DFT results

compound	space group	case	functional	Ru solution enthalpy [eV]	Ru dissolution enthalpy under solute-saturated conditions [eV]	change in supercell volume due to one Ru atom [Å^3]
V4SiC2	Cmcm	dilute Ru solute	r2SCAN	0.41	1.23	3.0
Zr5Si4	P41212	dilute Ru solute	r2SCAN	-0.01	1.00	-13.0